- Cs3Pu3SbS8 (space group R-3m): r2SCAN+rVV10 calculated SOC-corrected band gap 0.00 eV
- AgCuAl2O4 (space group P-6m2): DFT (r2SCAN) Ag 4d orbital occupancy per atom 9.7, silver 4d band centre (filled states only, valence band top at zero) -4.51 eV, Cu 3d orbital occupancy per atom 9.6, copper 3d band centre (filled states only, valence band top at zero) -1.66 eV, Al 3p orbital occupancy per atom 0.7, aluminum 3p band centre (filled states only, valence band top at zero) -5.88 eV
- BaMgCdBr6 (space group P-31c): r2SCAN+rVV10 shifted to the HSE06 gap refractive index in the long-wavelength limit 1.83, high-frequency dielectric constant 3.35, refractive index n (λ = 589 nm) 1.87, long-wavelength refractive-index anisotropy 0.011, double refraction for 589 nm light 0.013, Abbe number 30
- TiSb<sub>3</sub>P<sub>6</sub>O<sub>24</sub> (space group R3, #146): r2SCAN+U conduction-band effective mass parallel to the ab plane 3.3 m_e, electron effective mass along c 6.7 m_e
- (NH<sub>4</sub>)<sub>2</sub>Cu(PO<sub>3</sub>F)<sub>2</sub>·2H<sub>2</sub>O (space group C2/m, #12): hybrid DFT (HSE06) maximum absolute local magnetic moment on Cu (atomic-sphere integration) 0.81 μ_B
- GaPbRbF<sub>6</sub> (space group P312, #149): DFT (r2SCAN) EFG V<sub>zz</sub> (Rb) -1.13 ×10²¹ V/m², η<sub>Q</sub>(Rb) 0.00, abs(C<sub>Q</sub>) for Rb 3.66 MHz, highest Rb NQR frequency 1.83 MHz, EFG V<sub>zz</sub> (Pb) 18.4 ×10²¹ V/m², η<sub>Q</sub>(Pb) 0.00
- U<sub>3</sub>Cu<sub>2</sub>Se<sub>7</sub> (space group P6<sub>3</sub>, #173): r2SCAN shifted to the HSE06 gap refractive index in the long-wavelength limit 3.61, high-frequency dielectric constant 13.0, refractive index n (λ = 589 nm) 3.49, long-wavelength refractive-index anisotropy 0.282, double refraction for 589 nm light 0.077, direct absorption edge (α = 1 μm⁻¹) 1.03 eV
- Al<sub>2</sub>Ga (space group Pnma, #62): DFT (r2SCAN) 11 component of the elastic stiffness tensor in Voigt notation 103 GPa, 12 component of the elastic stiffness tensor in Voigt notation 71.2 GPa, 13 component of the elastic stiffness tensor in Voigt notation 60.6 GPa, 22 component of the elastic stiffness tensor in Voigt notation 116 GPa, 23 component of the elastic stiffness tensor in Voigt notation 72.1 GPa, 33 component of the elastic stiffness tensor in Voigt notation 101 GPa
- In<sub>2</sub>Mn<sub>3</sub>Sb<sub>3</sub>O<sub>14</sub> (space group C2/m, #12): r2SCAN+U bulk modulus K 176 GPa
- GaIn<sub>2</sub>Ir<sub>2</sub> (space group Ibam, #72): DFT (r2SCAN) mean Bader charge on iridium atoms -1.00 e, mean Bader charge on indium atoms 0.70 e, mean Bader charge on gallium atoms 0.61 e
- TiHfCSb (space group P-3m1, #164): DFT (r2SCAN) hyperbolic window width 0.00 eV, mean imaginary dielectric constant ε₂ due to interband transitions at wavelengths of 800 to 2500 nm 33
- KBrO<sub>2</sub>F<sub>2</sub> (space group Cmcm, #63): r2SCAN+SOC spin-orbit-induced spin splitting in the valence band 0.00 meV, valence-band linear Rashba/Dresselhaus spin-splitting coefficient 0.00 eV Å, conduction-band spin splitting 0.00 meV, conduction-band spin-splitting coefficient α 0.00 eV Å
- Mo<sub>14</sub>NbSc (space group Cmmm, #65): DFT (r2SCAN) Sc 3d orbital occupancy per atom 2.0, barycentre of the filled part of the Sc 3d band referenced to the Fermi energy -1.71 eV, Nb 4d orbital occupancy per atom 4.2, barycentre of the filled part of the Nb 4d band referenced to the Fermi energy -2.34 eV, Mo 4d orbital occupancy per atom 5.2, barycentre of the filled part of the Mo 4d band referenced to the Fermi energy -2.63 eV
- La<sub>6</sub>SiN<sub>4</sub> (space group Cmcm, #63): DFT (r2SCAN) N 2p orbital occupancy per atom 4.0, barycentre of the filled part of the N 2p band referenced to the Fermi energy -2.69 eV
- ZnCuPtNb (space group F-43m, #216): DFT (r2SCAN) (remark: metallic, and in good metals electrons carry most of the heat) bulk-to-shear modulus ratio 6.40, compressional wave velocity 4.47 km/s, transverse elastic wave velocity v<sub>t</sub> 1.61 km/s, Debye velocity 1.83 km/s, θ<sub>Debye</sub> 222 K, κ<sub>ph</sub>,min 0.71 W/m-K
- MgY<sub>4</sub>S<sub>2</sub> (space group Cmcm, #63): r2SCAN+rVV10 44 component of the elastic stiffness tensor in Voigt notation 21.8 GPa, 55 component of the elastic stiffness tensor in Voigt notation 42.6 GPa, 66 component of the elastic stiffness tensor in Voigt notation 65.1 GPa
- RhMnYbGe<sub>2</sub> (space group I-4m2, #119): DFT (r2SCAN) enthalpy of formation -0.72 eV per atom
- Ti<sub>6</sub>KS<sub>8</sub> (space group P-3, #147): DFT (r2SCAN) K 3p orbital occupancy per atom 6.0, barycentre of the filled part of the K 3p band referenced to the Fermi energy -15.87 eV, Ti 3d orbital occupancy per atom 2.9, barycentre of the filled part of the Ti 3d band referenced to the Fermi energy -2.90 eV, S 3p orbital occupancy per atom 4.7, barycentre of the filled part of the S 3p band referenced to the Fermi energy -4.78 eV
- PdSi<sub>64</sub> (space group R-3m, #166): DFT (r2SCAN) conduction-band effective mass parallel to the ab plane 0.34 m_e, electron effective mass along c 0.30 m_e
- IrCa<sub>2</sub>Si<sub>2</sub> (space group C2/m, #12): DFT (r2SCAN) calculated SOC-corrected band gap 0.00 eV
- C<sub>6</sub>H<sub>4</sub>BO<sub>2</sub>Cl (space group C2/c, #15): r2SCAN+rVV10 44 component of the elastic stiffness tensor in Voigt notation 1.1 GPa, 55 component of the elastic stiffness tensor in Voigt notation 3.2 GPa, 66 component of the elastic stiffness tensor in Voigt notation 2.2 GPa, 15 component of the elastic stiffness tensor in Voigt notation -0.7 GPa, 25 component of the elastic stiffness tensor in Voigt notation 1.0 GPa, 35 component of the elastic stiffness tensor in Voigt notation -1.7 GPa
- Y<sub>8</sub>CSe<sub>4</sub>S<sub>3</sub> (space group R-3m, #166): DFT (r2SCAN) real dielectric function ε<sub>1</sub>(633 nm) -3.2, Im(ε) at 633 nm 5.0
- InPd<sub>2</sub>S<sub>3</sub> (space group P-3m1, #164): DFT (r2SCAN) Pd 4d orbital occupancy per atom 8.8, barycentre of the filled part of the Pd 4d band referenced to the Fermi energy -4.02 eV, In 5s orbital occupancy per atom 1.4, barycentre of the filled part of the In 5s band referenced to the Fermi energy -4.91 eV, In 5p orbital occupancy per atom 1.4, S 3p orbital occupancy per atom 4.5
- ZnNa<sub>2</sub>Ge (space group Cmcm, #63): DFT (r2SCAN) interband part of Im ε(ω) at a photon energy of 0.5 eV 1.8, interband part of Im ε(ω) at a photon energy of 0.75 eV 2.2, interband part of Im ε(ω) at a photon energy of 1 eV 3.4, interband part of Im ε(ω) at a photon energy of 1.25 eV 4.1, interband part of Im ε(ω) at a photon energy of 1.5 eV 9.6, interband part of Im ε(ω) at a photon energy of 2 eV 18